Sr2HfTiO6 (P4/mmm), at 12 GPa / LDA / atomic volume 11.8 Å^3/atom
BaPbZr2O6 (P4/mmm), -3% uniaxial strain along [110] / revPBE / atomic volume 15.0 Å^3/atom
ordered Hf0.25Zr0.75O2 (P-4m2), under uniaxial strain of +1.6% in the [110] direction / PBE / average electron effective mass 0.87 m_e
Zn2PbMgTe4 (P-4m2) / SCAN / calculated smallest valence-to-conduction band gap at the same k-point 1.572 eV
InGaP2 (P3m1), P3m1 order with 38% unlike pairs / PET-MAD-S 1.6 (machine-learned potential) / ΔE relative to the P3m1 ordered structure (25% unlike pairs) 0.355 meV atom⁻¹
β-Ti3Au (Pm-3n), +0.8% biaxial strain in the (001) plane / r2SCAN / DOS within ~0.2 eV of EF 0.914 states/eV per atom / E(ε) − E(0) 1.471 meV atom⁻¹ / ⟨σ∥⟩ (tension positive) 2.264 GPa
ordered PtGe0.5Si0.5 (Pmn2_1) / SCAN / DOS within ~0.2 eV of EF 0.220 states/eV per atom
cubic Laves phase Zn2Mg, input symmetry: R32, No. 155 / RPBE (remark: doubtful: it includes the strain energy of another functional's geometry) / relative total energy (P63/mmc phase taken as zero) 1.36 meV atom⁻¹
CSi7 (Pm) / r2SCAN / DOS within ~0.2 eV of EF 0.051 states/eV per atom
Ga5AlP3As3 (Cm), -1% uniaxial strain along [100] / PET-OMat-S (machine-learned potential) / atomic volume 22.2 Å^3/atom
Ag2PbGeS4 (Ama2) / r2SCAN / atomic volume 22.8 Å^3/atom
Ti3GeO4 (Imm2) / PBEsol / ΔHf -2.21 eV/atom